First-principles data

Compound & Symmetry & System & Functional & Result \\
\hline
Cd$_{3}$GeS$_{3}$Te & #38 & -4.5% biaxial strain in the (001) plane & HLE17 & harmonic mean of the directional hole effective masses 0.689 m_0 \\
Cr$_{4}$Mo$_{3}$ & #12 & +0.75% biaxial strain in the (001) plane & GGA-PBEsol & computed E$_{gap}$ 0.00 eV \\